First-principles data

| Compound | Symmetry | Method | Result |
|---|---|---|---|
| trigonal SbAsSe3 | P3m1 | r2SCAN+rVV10 | volume 25.4 Å^3/atom |
| orthorhombic intermetallic Ta3Nb3Sn2 | Amm2 | Eliashberg theory (on r2SCAN's linear response, with PBEsol's spin-orbit correction) | γ (r2SCAN, with SOC correction if any) 22.97 mJ/(mol K²); r2SCAN superconducting critical temperature from the anisotropic Eliashberg equations with any spin–orbit coupling (SOC) correction applied 2.8 K; electron-phonon coupling strength 0.62; Tc from the isotropic Eliashberg equations using r2SCAN with any SOC correction applied 2.3 K; spread of the SC gap Δ(k) over the FS (r2SCAN, incl. any SOC correction) 50 %; clean-limit λL (r2SCAN, SOC-corrected where applicable) 92 nm |
| V11SiO24 | P-1 | r2SCAN+U | bulk modulus K 229 GPa |
| Tl2CuCdScTe4 | C2/m | perturbation theory (r2SCAN) | ε∞ used in AMSET 10.8 |